Simulation summary

DFT-PBEsol gives Zn at the Mg position in Mg2C3 (C2/m) (1 out of 24) an energy of substitution of 1.52 eV.

DFT-PBEsol predicts that Pb at the In position (next to 4 As) in In5NAs4 (I-4) (1 out of 20) (remark: doubtful: it includes the strain energy of another functional's geometry) has an energy of substitution of 1.01 eV.

r2SCAN+SOC gives Zr at the Nb position in NbWCo4 (P-3m1) (1 out of 6) (remark: doubtful: it includes the strain energy of another functional's geometry) an energy of substitution of -0.15 eV.

SOGGA gives Cd at the Ga position in GeGa2O4 (Ama2) (1 out of 12) (remark: doubtful: it includes the strain energy of another functional's geometry) an energy of substitution of 2.73 eV.

DFT-HSE06 gives Ti at the In position (site 8 of 8) in ordered InAs0.625Sb0.375 (Pm) (1 out of 16) (remark: doubtful: the cell isn't fully relaxed) an energy of substitution of 0.10 eV.

DFT-HSE06 gives Y at the La position in La2Pt6PdB (R-3m) (1 out of 8) (remark: doubtful: it includes the strain energy of another functional's geometry) an energy of substitution of 0.13 eV.

DFT-r2SCAN gives Ga at the Zn position (site 3 of 3) in Ca2PdZn4Si3 (P-4m2) (1 out of 12) an energy of substitution of -0.28 eV.

DFT-PBEsol gives In at the Al position (next to 6 Al, 4 Co and 4 Cu) in CoNi2Cu2Al5 (P4mm) (1 out of 20) an energy of substitution of 1.44 eV.